DFT results

Formula; Space group; Case; Functional; Remark; Result
CaPd3; P63/mmc, No. 194; -; r2SCAN; -; "density 8.65 g/cm³; energy above competing phases 85 meV/atom; cohesive energy 4.08 eV/atom; states at Fermi level 0.97 per eV per atom"
Al6CON4; P21, No. 4; (10-1) surface; r2SCAN; -; "semilocal ionisation energy 5.61 eV; semilocal electron affinity 1.37 eV"
Li3BN2; P21/c; -; r2SCAN; -; electronic permittivity by r2SCAN 3.54
Y3Ag2Al7; R-3m, No. 166; (11-26) surface; r2SCAN; -; surface energy 1.4 J/m²
AgSb4Te4F30; I-4; -; r²SCAN+rVV10; the magnetic order is undecided; "largest atomic moment 0.55 μB; magnetisation 0.02 T; lead of parallel spins over the best other order 0.0 meV per magnetic atom"
Sr2RuSi; R3m, No. 160; -; r²SCAN+rVV10; -; bulk modulus 37 GPa
Cs3Sr2Ta3O10; P21/m, No. 11; (001) surface; r²SCAN+rVV10; -; work function 2.0 eV
Sc6Ta2C7; C2/m, No. 12; -; r2SCAN; -; volume 13 Å³ per atom